Task: estimate the DLPNO-CCSD(T)/CBS//B3LYP-D4 plus ωB97M-V/SMD solvation result for the aqueous oxidation of the Si-Si bond of Si(SiH3)(OH)2-SiH3 (a cluster model of silicon) by HO2⁻ (3 further explicit waters, etchant at 1 mol/L, multistep oxidation) (remark: this method missed its lab check; the change with temperature is unreliable).
Answer: log10 of the per-bond transition state theory rate in s⁻¹ at 80 °C in 1 M etchant 7.9

Q: What does ωB97M-V//ωB97X-D3(BJ) give for the reaction Ru(CO)(PF3)⁺(g) → Ru(PF3)(g) + CO⁺(g) (remark: not checked against measurements)?
A: The fragmentation energy at 0 K is 8.62 eV.

Task: estimate the HSE06 ΔSCF on r2SCAN+rVV10 geometries result for a surface O atom (bonded to Si, and to Si of the adsorbate; 0.4 Å below the adsorbate-free surface's top heavy atom) beside the adsorbed product of the step O-H* + SiH2(NHtBu)2 → O-SiH2(NHtBu)* + tBuNH2 on amorphous SiO2 with 4.1 OH per nm² (coverage 0.69 per nm²) (remark: its lab check passed, but had no case like this; one small patch, and a learned potential made the glass; the surface is metastable, as it has a lower form; the product may have lower forms).
Answer: E_B(O 1s) (adsorbate-free surface E_vac = 0, calibrated to one experimental line) 538.00 eV and O 1s binding energy shift relative to the substrate peak -0.17 eV

Task: estimate the r2SCAN ΔSCF result for an In atom (with a share of the trapped electrons; neighbours O at 2.10, 2.14, 2.17 and 2.38 Å; nearest metal In at 2.80 Å; 2.7 Å from the defect) at interstitial H (charge -1; as a hydroxyl; nearest metals Zn at 2.2 Å, Ga at 2.4 Å, Ga at 2.6 Å, In at 2.7 Å and Ga at 3.1 Å) in amorphous InGaZnO4 (a-InGaZnO4) (remark: not checked against measurements; a learned potential made the glass; the structure isn't a minimum in HSE06; metals trap two of the electrons, and in HSE06 such forms are almost never as stable as charge +1; includes a lasting rearrangement of the glass; without the cell's charged background, about 0.2 eV higher per unit of positive charge).
Answer: ΔE_B(In 3d) with respect to the pristine-film In average -0.40 eV

Task: estimate the HSE06 on r2SCAN geometries result for a Ga atom (bonded to 5 O; 3.43 Å from the defect) at interstitial H (charge +1; as a hydroxyl; nearest metals In at 2.7 Å, In at 2.8 Å, In at 2.8 Å, In at 3.0 Å and In at 3.0 Å) in amorphous In-Ga oxide (In:Ga = 3:1) (remark: such values missed their lab check; a learned potential made the glass; includes a lasting rearrangement of the glass; the sign means little, as η is near 1).
Answer: quadrupole interaction constant C_Q of the ⁷¹Ga nucleus -16.3 MHz

Task: estimate the RPBE-D3//r2SCAN+rVV10 result for CO/H:4H-SiC(0001), with each top-layer Si bonded to a single H (undissociated, 1.02 molecules/nm²) (remark: not checked against measurements).
Answer: adsorption energy E_ads (negative = exothermic) -0.10 eV

Task: estimate the DFT (r2SCAN) result for an O atom (bonded to 3 Ga; 2.95 Å from the defect) at an O vacancy holding one H (charge -1; as H on metal; the missing O was bonded to 3 Ga; nearest metals Ga at 1.5 Å, Ga at 1.7 Å, Ga at 2.1 Å, Ga at 3.2 Å and Ga at 3.4 Å) in amorphous Ga-Zn-O with Ga:Zn = 5:1 (remark: such values missed their lab check; a learned potential made the glass; metals trap two of the electrons, and in HSE06 such forms are almost never as stable as charge +1).
Answer: ¹⁷O quadrupole coupling C_Q (eQV_zz/h) 6.19 MHz and quadrupolar asymmetry parameter η_Q 0.32

Q: What does vdW-DF-cx give for the hcp Ru(0001) / one sheet of graphene / CsCl-type NiAl(110) junction (listed from the bottom up, matched at 15:18:8 surface cells, strained by up to 2.6%, each crystal's close-packed rows turned from the last one's by 18° then 19°, taking the sheet's zigzag rows) (remark: the same calculation in r2SCAN missed its lab check; an idealized interface; a lower structure may exist)?
A: The work of adhesion (between the lower Ru and the graphene) is 0.79 J/m² and the work of adhesion (between the graphene and the upper NiAl) is 0.53 J/m².